formula  system  functional  remark  harmonic wavenumber of the band's lowest mode [cm-1]  harmonic wavenumber of the band's highest mode [cm-1]  harmonic wavenumber (as seen by a field normal to the surface) [cm-1]  harmonic wavenumber (as seen by a field parallel to the surface) [cm-1]
amorphous SiO<sub>2</sub> with a surface OH density of 4.1 nm⁻²  band of the bend of OH bonded to Si (mixed with the Si-O stretch of OH bonded to Si; 2 modes per cell) at the reacting site before the step O-H* + O-HfI3* → (O)2HfI2* + HI (earlier: HfI4 binds at O-H and loses I as HI), cell covering 1.5 square nanometres  r2SCAN+rVV10  such values missed their lab check in r2SCAN+rVV10; one small patch, and a learned potential made the glass  903  927  924  909